Calculated properties

Task: estimate the PBEsol on r²SCAN geometries result for the recoil ejection of SiH2 from the surface of Si₀.₅Ge₀.₅(100)(2×1) with one H at each end of every dimer, after taking up 2.4 × 10¹⁴ HF/cm² (SiH₂ recoiling as a unit along the outward normal, bound to the surface by 2 Si–Ge bonds, its Si initially 2.95 Å below the uppermost atom, 1.22 nm² supercell at 0 K) (remark: not checked against measurements).
Answer: neutral SiH₂ removal energy at frozen geometry 4.70 eV